Calculated properties

* BaFe2Se3 (Pmc21): r²SCAN+rVV10 distance to the next valence band of its spin 0.00 eV
* Ag₂BaGa₃ (Cmcm): r2SCAN colour CIELAB (L*) 83, colour CIELAB (a*) 0.00, colour CIELAB (b*) 1, colour CIELAB (C*) 1
* CoSiZr₄ (I422): r2SCAN states at the Fermi level per eV per atom of its element (Zr 4d) 0.77, states at the Fermi level per eV per atom of its element (Co 3d) 0.45, states at the Fermi level per eV per atom of its element (Si 3p) 0.10
* GaPt₁₂Zr₃ (P4/mmm): r2SCAN interband ε2 (0.5 eV) 22, interband ε2 (0.75 eV) 22, interband ε2 (1 eV) 17, interband ε2 (1.25 eV) 23, interband ε2 (1.5 eV) 33, interband ε2 (2 eV) 36